We ran transition-state theory on rev-vdW-DF2//r2SCAN+rVV10 (no better than guessing on published processes) on the initial uptake of MoCl5 after the inhibitor aniline (100 Pa; a full layer wherever it stays) on adsorbate-free Mo(110) paired with AlN(0001) bearing one NH2 or NH3 on each surface Al atom in a 3:1 ratio (precursor pressure of 10 Pa) (remark: this method missed its lab check on sticking probabilities; first steps on ideal surfaces, not a film's selectivity; this approach missed its lab check on selectivity; uptake on AlN may be too low) and found that its log10 of the uptake rate on Mo(110) over that on AlN (400 °C) is 1.3 and its log10 of the uptake rate on Mo(110) over that on AlN (550 °C) is 1.1.